{"compound": "Nb3VCr2Co2", "space_group": "Pmm2", "method": "HSE12s", "remark": "doubtful: it includes the strain energy of another functional's geometry", "energy relative to the I4mm order [meV/atom]": -29.23}
{"compound": "YScZr6Cu4", "space_group": "Amm2", "method": "SG4", "remark": "doubtful: it includes the strain energy of another functional's geometry", "energy relative to the I4mm order [meV/atom]": -0.120}